DFT results

aqueous-phase cathodic half-reaction [MoO(OH)$_2$(H$_2$O)$_3$]⁺ + H⁺ + e⁻ → [Mo(OH)$_3$(H$_2$O)$_3$]⁺ | PBE0-D3(BJ)/SMD//B3LYP-D4 with no outer waters (remark: the same calculation in ωB97M-V/SMD missed its lab check; the method's mean absolute error on like measurements is 0.38 V) | E° vs SHE: -0.17 V
the aqueous half-reaction [Cu(HS)(H2O)4]⁺ + e⁻ ⇌ [Cu(HS)(H2O)] + 3 H2O, ligand, in any protonation state: sulfide | LC-ωPBE-D3(BJ)/SMD//B3LYP-D4 with no outer waters and a literature proton hydration energy (remark: the same calculation in ωB97M-V/SMD missed its lab check; the method's mean absolute error on like measurements is 0.44 V) | E° vs SHE: 0.94 V
aqueous half-reaction [CrO2F3]⁻ + H2O + 3 H⁺ + 3 e⁻ ⇌ [CrF3(OH)(H2O)2]⁻ | PBE0-D3(BJ)/SMD//B3LYP-D4 with 12 explicit outer waters (remark: the method's mean absolute error on like measurements is 0.19 V) | E° vs SHE: 1.83 V
aqueous half-reaction [PtCl2(OH)2(H2O)2] + 2 H⁺ + 2 e⁻ ⇌ [PtCl2(H2O)2] + 2 H2O | ωB97M-V/C-PCM//B3LYP-D4 with no outer waters (remark: the same calculation in ωB97M-V/SMD missed its lab check) | E° vs SHE: 1.26 V
aqueous half-reaction [Ce(HO2)2(H2O)5]²⁺ + e⁻ ⇌ [Ce(HO2)2(H2O)5]⁺, ligand, in any protonation state: peroxide | r2SCAN-D4/SMD//B3LYP-D4 with no outer waters and a literature proton hydration energy (remark: the same calculation in ωB97M-V/SMD missed its lab check; the method's mean absolute error on like measurements is 0.26 V; Ce's f orbital was held fixed, which can move it by several kJ/mol) | E° vs SHE: 0.06 V
aqueous half-reaction [MoOF4(OH)]²⁻ + H⁺ + e⁻ ⇌ [MoF4(OH)2]²⁻ | r2SCAN-D4/SMD//B3LYP-D4 with no outer waters (remark: the same calculation in ωB97M-V/SMD missed its lab check; the method's mean absolute error on like measurements is 0.26 V) | E° vs SHE: -0.60 V
aqueous half-reaction [MoOF2(OH)(H2O)2] + H⁺ + e⁻ ⇌ [MoF2(OH)2(H2O)2] | ωB97M-V/C-PCM//B3LYP-D4 with no outer waters (remark: the same calculation in ωB97M-V/SMD missed its lab check; a structure keeps a stray imaginary mode) | E° vs SHE: -0.13 V
the aqueous half-reaction [Fe(CN)5(H2O)]²⁻ + e⁻ ⇌ [Fe(CN)5(H2O)]³⁻, ligand, in any protonation state: cyanide | ωB97M-V/SMD//B3LYP-D4 with 12 explicit outer waters (remark: the method's mean absolute error on like measurements is 0.19 V; a species may have a lower form) | E° vs SHE: 0.34 V
aqueous half-reaction [Au(C2O4)(OH)(H2O)] + 2 e⁻ ⇌ [Au(C2O4)(OH)]²⁻ + H2O, ligand, in any protonation state: oxalate | PBE0-D3(BJ)/SMD//B3LYP-D4 with 12 explicit outer waters (remark: the method's mean absolute error on like measurements is 0.19 V) | E° vs SHE: 0.91 V
the aqueous half-reaction [MoOF3(H2O)2] + e⁻ ⇌ [MoF3(OH)2(H2O)]⁻ | ωB97M-V/C-PCM//B3LYP-D4 with no outer waters and a literature proton hydration energy (remark: the same calculation in ωB97M-V/SMD missed its lab check) | E° vs SHE: -0.21 V
aqueous half-reaction [Fe(OH)(H2O)5]²⁺ + H⁺ + e⁻ ⇌ [Fe(H2O)6]²⁺ | r2SCAN-D4/SMD//B3LYP-D4 with 12 explicit outer waters (remark: the method's mean absolute error on like measurements is 0.30 V) | E° vs SHE: 0.34 V
aqueous half-reaction [Ce(C2O4)(H2O)6]²⁺ + e⁻ ⇌ [Ce(C2O4)(H2O)6]⁺, ligand, in any protonation state: oxalate | r2SCAN-D4/SMD//B3LYP-D4 with 12 explicit outer waters (remark: the method's mean absolute error on like measurements is 0.30 V; Ce's f orbital was held fixed, which can move it by several kJ/mol) | E° vs SHE: 0.64 V
cathodic reaction of [SnCl$_2$(OH)$_3$(H$_2$O)]⁻ with 2 H⁺ and 2 e⁻ to give [SnCl$_2$(OH)]⁻ and 3 H$_2$O in aqueous media | r2SCAN-D4/SMD//B3LYP-D4 with 12 explicit outer waters (remark: the method's mean absolute error on like measurements is 0.30 V) | E° vs SHE: 0.10 V
aqueous half-reaction [SnCl3(OH)(H2O)2] + 2 e⁻ ⇌ [SnCl3(OH)]²⁻ + 2 H2O | r2SCAN-D4/SMD//B3LYP-D4 with no outer waters and a literature proton hydration energy (remark: the same calculation in ωB97M-V/SMD missed its lab check; the method's mean absolute error on like measurements is 0.26 V) | E° vs SHE: -0.08 V
aqueous half-reaction [Pt(OH)3(H2O)3]⁺ + 2 H⁺ + 2 e⁻ ⇌ [Pt(OH)(H2O)3]⁺ + 2 H2O | ωB97M-V/SMD//B3LYP-D4 with no outer waters (remark: this method missed its lab check; the method's mean absolute error on like measurements is 0.49 V) | E° vs SHE: 1.08 V
half-reaction [VOCl$_2$(H$_2$O)$_3$]⁺(aq) + e⁻ → [VOCl$_2$(H$_2$O)$_3$](aq) | LC-ωPBE-D3(BJ)/SMD//B3LYP-D4 with no outer waters and a literature proton hydration energy (remark: the same calculation in ωB97M-V/SMD missed its lab check; the method's mean absolute error on like measurements is 0.44 V) | E° vs SHE: 2.22 V
the aqueous half-reaction [Fe(C6H4O2)(H2O)4]⁺ + e⁻ ⇌ [Fe(C6H4O2)(H2O)4], ligand, in any protonation state: catecholate | ωB97M-V/SMD//B3LYP-D4 with no outer waters and a literature proton hydration energy (remark: this method missed its lab check; the method's mean absolute error on like measurements is 0.49 V; a ligand is largely a radical, so the oxidation state is only formal) | E° vs SHE: 0.26 V
aqueous half-reaction [Cu(C3H4N2)2(H2O)4]²⁺ + e⁻ ⇌ [Cu(C3H4N2)2]⁺ + 4 H2O, ligand, in any protonation state: imidazole | r2SCAN-D4/SMD//B3LYP-D4 with no outer waters and a literature proton hydration energy (remark: the same calculation in ωB97M-V/SMD missed its lab check; the method's mean absolute error on like measurements is 0.26 V) | E° vs SHE: 0.59 V
aqueous half-reaction [VOCl2(H2O)3] + H⁺ + e⁻ ⇌ [VCl2(OH)(H2O)3] | LC-ωPBE-D3(BJ)/SMD//B3LYP-D4 with no outer waters (remark: the same calculation in ωB97M-V/SMD missed its lab check; the method's mean absolute error on like measurements is 0.44 V) | E° vs SHE: 0.49 V
aqueous half-reaction [Mo(OH)4(H2O)2] + H⁺ + e⁻ ⇌ [Mo(OH)3(H2O)3] | ωB97M-V/SMD//B3LYP-D4 with no outer waters (remark: this method missed its lab check; the method's mean absolute error on like measurements is 0.49 V) | E° vs SHE: -0.39 V
aqueous half-reaction [Sn(OH)2(H2O)4]²⁺ + 2 H⁺ + 2 e⁻ ⇌ [Sn(H2O)5]²⁺ + H2O | ωB97M-V/SMD//B3LYP-D4 with 12 explicit outer waters plus a DLPNO-CCSD(T) correction found without them (remark: the method's mean absolute error on like measurements is 0.09 V) | E° vs SHE: 0.14 V
aqueous half-reaction [RuO2(H2O)4]²⁺ + 2 H⁺ + 2 e⁻ ⇌ [RuO(H2O)5]²⁺ | ωB97M-V/C-PCM//B3LYP-D4 with no outer waters (remark: the same calculation in ωB97M-V/SMD missed its lab check) | E° vs SHE: 1.76 V
the aqueous half-reaction [MoCl4(H2O)2] + e⁻ ⇌ [MoCl4(H2O)2]⁻ | ωB97M-V/SMD//B3LYP-D4 with 12 explicit outer waters (remark: the method's mean absolute error on like measurements is 0.19 V) | E° vs SHE: 0.83 V
aqueous half-reaction [Ru(NO3)(H2O)5]²⁺ + e⁻ ⇌ [Ru(NO3)(H2O)5]⁺, ligand, in any protonation state: nitrate | ωB97M-V/C-PCM//B3LYP-D4 with no outer waters and a literature proton hydration energy (remark: the same calculation in ωB97M-V/SMD missed its lab check) | E° vs SHE: 1.46 V
the aqueous half-reaction [RuF(OH)3(H2O)2] + H⁺ + e⁻ ⇌ [RuF(OH)2(H2O)3] | PBE0-D3(BJ)/SMD//B3LYP-D4 with no outer waters (remark: the same calculation in ωB97M-V/SMD missed its lab check; the method's mean absolute error on like measurements is 0.38 V) | E° vs SHE: 0.42 V
aqueous half-reaction [CrO2F2] + 2 H2O + 3 H⁺ + 3 e⁻ ⇌ [CrF2(OH)(H2O)3] | ωB97M-V/SMD//B3LYP-D4 with no outer waters (remark: this method missed its lab check; the method's mean absolute error on like measurements is 0.49 V) | E° vs SHE: 1.72 V
aqueous half-reaction [RuF2(H2O)4]²⁺ + e⁻ ⇌ [RuF2(H2O)4]⁺ | ωB97M-V/C-PCM//B3LYP-D4 with no outer waters and a literature proton hydration energy (remark: the same calculation in ωB97M-V/SMD missed its lab check) | E° vs SHE: 2.61 V
aqueous half-reaction [VOF2(OH)(H2O)2] + e⁻ ⇌ [VOF2(OH)(H2O)]⁻ + H2O | ωB97M-V/SMD//B3LYP-D4 with no outer waters and a literature proton hydration energy (remark: this method missed its lab check; the method's mean absolute error on like measurements is 0.49 V) | E° vs SHE: 1.02 V
electrode reaction [Pd(OH)$_3$(H$_2$O)$_3$]⁺ + 2 e⁻ = [Pd(OH)$_3$(H$_2$O)]⁻ + 2 H$_2$O in water | r2SCAN-D4/SMD//B3LYP-D4 with no outer waters and a literature proton hydration energy (remark: the same calculation in ωB97M-V/SMD missed its lab check; the method's mean absolute error on like measurements is 0.26 V) | E° vs SHE: 0.78 V
aqueous half-reaction [SnCl4(H2O)2] + 2 e⁻ ⇌ [SnCl4]²⁻ + 2 H2O | ωB97M-V/SMD//B3LYP-D4 with 12 explicit outer waters plus a DLPNO-CCSD(T) correction found without them (remark: the method's mean absolute error on like measurements is 0.09 V; a species may have a lower form) | E° vs SHE: -0.07 V
cathodic reaction of [SbF(OH)$_5$]⁻ with 2 H⁺ and 2 e⁻ to give [SbF(OH)$_3$]⁻ and 2 H$_2$O in aqueous media | ωB97M-V/C-PCM//B3LYP-D4 with no outer waters (remark: the same calculation in ωB97M-V/SMD missed its lab check) | E° vs SHE: 0.43 V
cathodic reaction of [TeO(OH)$_5$]⁻ with 2 H⁺ and 2 e⁻ to give [TeO$_2$(OH)]⁻ and 3 H$_2$O in aqueous media | DLPNO-CCSD(T)/CBS//B3LYP-D4 plus ωB97M-V/SMD solvation with no outer waters (remark: the same calculation in ωB97M-V/SMD missed its lab check; the method's mean absolute error on like measurements is 0.29 V) | E° vs SHE: 1.12 V